DFT results

## B20 rhodium silicide (space group No. 198), interstitial H
DFT (r2SCAN) results
Eb of one added H atom: -1.32 eV
lattice volume expansion due to a single hydrogen interstitial: 3.4 Å^3
M_tot(host cell + one H atom) − M_tot(host cell): 0.00 μB

## Cs2Mo6Se3S3 (space group P-3)
r2SCAN+rVV10 results
formation energy from the elements: -0.91 eV/atom

## Sr2CoN2 (space group I4/mmm)
DFT (r2SCAN) results
volumetric mass density: 4.70 g/cm^3
formation energy with respect to competing phases: -3 meV/atom
cohesive energy per atom: 4.26 eV/atom

## BaSiP2 (space group No. 15)
DFT (r2SCAN) results
K0: 58 GPa

## RaTiO3 (space group P4mm)
r2SCAN+rVV10 results
computed Eg: 2.23 eV

## Ag2MgGeO4 (space group Pc)
DFT (r2SCAN) results
shear modulus: 19 GPa
Young's modulus E: 53 GPa

## ErPdSb (space group F-43m)
DFT (r2SCAN) results
remark: 4f moments left out
net spin moment: 0.00 Bohr magnetons per atom

## Fe2MnGe (space group P21/m)
DFT (r2SCAN) results
volumetric mass density: 7.75 g/cm^3
formation energy with respect to competing phases: 47 meV/atom
cohesive energy per atom: 4.18 eV/atom
DOS(EF): 0.51 per eV per atom

## MnScHf3N5 (space group R3m)
DFT (r2SCAN) results
formation energy from the elements: -1.74 eV/atom

## Hf2Zr2TiC3N2 (space group No. 12)
DFT (r2SCAN) results
K0: 252 GPa

## Mn4CoBi2 (space group I4/mcm)
DFT (r2SCAN) results
maximum atomic magnetic moment μ_max: 3.71 μB
μ_0M_s: 1.43 T
magnitude of the spin polarization at the Fermi level: 8 %
energy of the lowest non-ferromagnetic order relative to the ferromagnetic state: 47 meV per magnetic atom

## Nd2Ge3O9 (space group No. 2)
DFT (r2SCAN) results
remark: 4f moments left out
net spin moment: 0.00 Bohr magnetons per atom

## InHf4S8 (space group R-3m), (0001) surface
DFT (r2SCAN) results
work function φ: 5.21 eV

## Sr2Bi2O7 (space group No. 74)
hybrid DFT (HSE06) results
computed minimum direct band gap: 1.80 eV

## Na8La10N2S17 (space group No. 8)
DFT (r2SCAN) results
K0: 45 GPa

## AsS3 (space group No. 167)
r2SCAN+rVV10 results
volumetric mass density: 2.58 g/cm^3
cohesive energy per atom: 3.11 eV/atom